r2SCAN+rVV10 predicts that Ba2 Cu3 O7 Y1 [Pmmm] ((010) plane strained biaxially by -4.5%, remaining dimensions unchanged) has a DOS within ~0.4 eV of E$_F$ of 0.231 states/eV per atom.
EAM (force field) gives ordered W$_{0.5}$Mo$_{0.5}$Al$_5$ [P312] (remark: without LO-TO splitting) a top zone-centre optical mode of 280 cm⁻¹.